formula	system	functional	remark	result
tetragonal BaTiO$_3$(001) film (space group P4mm) between two short-circuited SrO-terminated SrRuO$_3$(001) electrodes	17-cation-layer film, TiO$_2$ termination, biaxial epitaxial strain of -1%, SrRuO$_3$ (cubic perovskite) strained to the film lattice, abrupt monodomain model, polarization pointing from the first layer to the last	r2SCAN+rVV10	not checked against measurements	g(E$_F$) for cation layer 13 6.8e-05 per eV per cation; g(E$_F$) for cation layer 14 1.2e-05 per eV per cation; g(E$_F$) for cation layer 15 0.0013 per eV per cation; g(E$_F$) for cation layer 16 0.0010 per eV per cation; g(E$_F$) for cation layer 17 0.036 per eV per cation
tetragonal PbTiO$_3$(001) film (space group P4mm) between two short-circuited SrO-terminated SrRuO$_3$(001) electrodes	17 cation planes thick, ending in TiO2, cubic perovskite SrRuO3 strained to fit the film, abrupt single-domain model, with Zr in place of all the outermost cations at its top interface, polarized away from the top interface, planes counted from the interface that the polarization points away from	r2SCAN+rVV10	not checked against measurements	g(E$_F$) for cation layer 13 0.062 per eV per cation; g(E$_F$) for cation layer 14 0.0024 per eV per cation; g(E$_F$) for cation layer 15 0.32 per eV per cation; g(E$_F$) for cation layer 16 0.0040 per eV per cation; g(E$_F$) for cation layer 17 0.23 per eV per cation
MFM capacitor of tetragonal (P4mm) BaTiO$_3$ (001) with its Ni-terminated NiAl(001) top and bottom electrodes shorted	16 cation planes thick, ending in TiO2 below and BaO above, CsCl-type NiAl strained to fit the film, abrupt single-domain model, polarized toward the top interface, reached by spontaneous reversal from the opposite polarity, planes counted from the interface that the polarization points away from	r2SCAN+rVV10	not checked against measurements	g(E$_F$) for cation layer 13 0.00089 per eV per cation; g(E$_F$) for cation layer 14 0.00026 per eV per cation; g(E$_F$) for cation layer 15 0.013 per eV per cation; g(E$_F$) for cation layer 16 0.025 per eV per cation
MFM capacitor at 0 V (ferroelectric: tetragonal P4mm KNbO$_3$ (001), both electrodes: Ag (001))	16 cation planes thick, ending in NbO2 below and KO above, fcc Ag strained to fit the film, abrupt single-domain model, polarized toward the top interface, reached by spontaneous reversal from the opposite polarity, planes counted from the interface that the polarization points away from	r2SCAN+rVV10	not checked against measurements	g(E$_F$) for cation layer 13 0.00013 per eV per cation; g(E$_F$) for cation layer 14 2.3e-05 per eV per cation; g(E$_F$) for cation layer 15 0.0027 per eV per cation; g(E$_F$) for cation layer 16 0.012 per eV per cation